Simulation summary

At the r2SCAN+D3(BJ) level, HfSnZrSe5Te [Cm] shows an average distance between Hf and its 6 nearest neighbours of 2.740 Å and an average distance between Sn and its 6 nearest neighbours of 2.757 Å.
According to PBEsol, Hf3SiO8 [Immm] has an average distance between Hf and its 6 nearest neighbours of 2.068 Å.
According to HSE06, HfZrTaNb5S12 [P1] has an average distance between Hf and its 6 nearest neighbours of 2.508 Å.